First-principles data

GeSi3 [Cmcm], neutral Si vacancy (next to 1 Ge and 3 Si), 32-atom cell by PBEsol -> mean outward relaxation of the nearest neighbours around the defect -0.258 angstrom, maximum change in position of a host atom 0.425 angstrom
SnGe4 [Imm2], As substituting for Ge (site 5 of 5), 6.25% As by r²SCAN -> density of states within about 0.4 eV of the Fermi energy 0.139 states/eV per atom
P2-sodium cobalt oxide, Zn incorporated on the Co sublattice, 1 of 8 replaced by PBE -> highest spin moment of any atom 0.240 μ_B
Ge3C [P3m1, trigonal], (11-20) facet, film 9.1 angstroms in thickness by optB88-vdW -> calculated energy gap 0.0 eV
Hf3TiC2N2 [P4mm, tetragonal], (110) facet, film 6.8 angstroms in thickness by vdW-DF-C09 (remark: doubtful: it includes the strain energy of another functional's geometry) -> specific surface energy 2.0 J m⁻²
InAl4P3As2 [Imm2, orthorhombic], (100) facet, film 6.0 angstroms in thickness by r²SCAN (remark: doubtful: it includes the strain energy of another functional's geometry) -> specific surface energy 0.9 J m⁻²
manganese thiophosphate [C2/m, monoclinic], neutral vacant Mn site, 30-atom supercell by rev-vdW-DF2 -> total magnetization of the cell 3 μ_B, highest spin moment of any atom 4.158 μ_B
MoSSe [P-3m1, trigonal], neutral Se-on-Mo antisite, 24-atom supercell by r2SCAN+D3(BJ) -> mean outward relaxation of the nearest neighbours around the defect 0.086 angstrom, maximum change in position of a host atom 0.194 angstrom
FeNiTe2 [P-3m1, trigonal] by PET-OMat-S (machine-learned potential) -> softest optical mode frequency at q = 0 (negative if unstable) 89.19 cm-1
VRuN [I-4m2, tetragonal] by PBE -> density of states within about 0.2 eV of the Fermi energy 0.837 states/eV per atom
SrCd2As2 [P-3m1, trigonal], neutral vacant Cd site, 30-atom supercell, +1.2% in-plane biaxial strain, (0001)-oriented in the ordered crystal's frame, pure-element reservoirs by PBEsol (remark: doubtful) -> E_form 1.9 eV
Sr2HfZrO6 [P4/mbm, tetragonal], neutral Zr-on-Hf antisite, 40-atom supercell by PBE -> calculated widest gap in the density of states around E_F 3.775 eV, calculated highest occupied to lowest unoccupied eigenvalue gap 3.775 eV